First-principles data

Formula & Symmetry & System & Theory & Remark & Result \\
\hline
β-Si3N4 & P63/m, no. 176 & mercury on the silicon site, in its lowest form at each charge & r2SCAN & the supercell may bias an open shell's anisotropy; not checked against measurements & lowest principal value of the elastic dipole (positive if it expands the crystal) (charge 0) 17.3 eV; middle principal value of the elastic dipole (positive if it expands the crystal) (charge 0) 26.8 eV; highest principal value of the elastic dipole (positive if it expands the crystal) (charge 0) 31.6 eV \\
monoclinic HfO2 & - & complex of a vacant oxygen site and a vacant oxygen site, in its lowest form at each charge & DD-r2SCAN & not checked against measurements & lowest principal value of the elastic dipole (positive if it expands the crystal) (charge 0) -4.7 eV; middle principal value of the elastic dipole (positive if it expands the crystal) (charge 0) -1.9 eV; highest principal value of the elastic dipole (positive if it expands the crystal) (charge 0) -1.1 eV \\
monoclinic ZrO2 & - & zirconium interstitial, in its lowest form at each charge & HSE06 & not checked against measurements & lowest principal value of the elastic dipole (positive if it expands the crystal) (charge +2, Fermi level at the valence band top) 10.7 eV; middle principal value of the elastic dipole (positive if it expands the crystal) (charge +2, Fermi level at the valence band top) 24.3 eV; highest principal value of the elastic dipole (positive if it expands the crystal) (charge +2, Fermi level at the valence band top) 25.7 eV \\
wurtzite GaN & - & gallium interstitial, in its lowest form at each charge & DD-r2SCAN & not checked against measurements & lowest principal value of the elastic dipole (positive if it expands the crystal) (charge +1, Fermi level at the valence band top) 14.1 eV; middle principal value of the elastic dipole (positive if it expands the crystal) (charge +1, Fermi level at the valence band top) 22.0 eV; highest principal value of the elastic dipole (positive if it expands the crystal) (charge +1, Fermi level at the valence band top) 38.3 eV \\
2H-AlN & - & phosphorus on the aluminum site, in its lowest form at each charge & r2SCAN & not checked against measurements & lowest principal value of the elastic dipole (positive if it expands the crystal) (charge -2, Fermi level at the valence band top) 9.3 eV; middle principal value of the elastic dipole (positive if it expands the crystal) (charge -2, Fermi level at the valence band top) 13.1 eV; highest principal value of the elastic dipole (positive if it expands the crystal) (charge -2, Fermi level at the valence band top) 23.7 eV \\
4H-SiC & P63mc, no. 186 & complex of fluorine on the carbon site and an interstitial fluorine atom, in its lowest form at each charge & r2SCAN & not checked against measurements & lowest principal value of the elastic dipole (positive if it expands the crystal) (charge 0) 14.6 eV; middle principal value of the elastic dipole (positive if it expands the crystal) (charge 0) 15.3 eV; highest principal value of the elastic dipole (positive if it expands the crystal) (charge 0) 21.3 eV \\
alpha-Al2O3 & R-3c & Na on Al's site, in its lowest form at each charge & HSEsol & the supercell may bias an open shell's anisotropy; not checked against measurements & lowest principal value of the elastic dipole (positive if it expands the crystal) (charge -1, Fermi level at the valence band top) 9.4 eV; middle principal value of the elastic dipole (positive if it expands the crystal) (charge -1, Fermi level at the valence band top) 15.5 eV; highest principal value of the elastic dipole (positive if it expands the crystal) (charge -1, Fermi level at the valence band top) 20.4 eV \\
diamond (C) & - & interstitial potassium atom, in the lowest form on its migration path & DD-r2SCAN & the same calculation in r2SCAN missed its lab check & lowest principal value of the elastic dipole (positive if it expands the crystal) (charge +1, Fermi level at the valence band top) 18.6 eV; middle principal value of the elastic dipole (positive if it expands the crystal) (charge +1, Fermi level at the valence band top) 18.6 eV; highest principal value of the elastic dipole (positive if it expands the crystal) (charge +1, Fermi level at the valence band top) 122.4 eV \\
diamond cubic Si & - & complex of a substitutional boron atom and a substitutional tellurium atom, in its lowest form at each charge & DD-r2SCAN & - & lowest principal value of the elastic dipole (positive if it expands the crystal) (charge +1, Fermi level at the valence band top) -2.8 eV; middle principal value of the elastic dipole (positive if it expands the crystal) (charge +1, Fermi level at the valence band top) -2.8 eV; highest principal value of the elastic dipole (positive if it expands the crystal) (charge +1, Fermi level at the valence band top) -0.7 eV \\
β-Ga2O3 & - & phosphorus on the gallium site, in its lowest form at each charge & r2SCAN & not checked against measurements & lowest principal value of the elastic dipole (positive if it expands the crystal) (charge +2, Fermi level at the valence band top) -4.8 eV; middle principal value of the elastic dipole (positive if it expands the crystal) (charge +2, Fermi level at the valence band top) -4.0 eV; highest principal value of the elastic dipole (positive if it expands the crystal) (charge +2, Fermi level at the valence band top) -0.6 eV \\
alpha-quartz SiO2 & P3221, no. 154 & complex of carbon on the oxygen site and an interstitial fluorine atom, in its lowest form at each charge & r2SCAN & the supercell may bias an open shell's anisotropy; not checked against measurements & lowest principal value of the elastic dipole (positive if it expands the crystal) (charge 0) 0.8 eV; middle principal value of the elastic dipole (positive if it expands the crystal) (charge 0) 4.1 eV; highest principal value of the elastic dipole (positive if it expands the crystal) (charge 0) 8.0 eV \\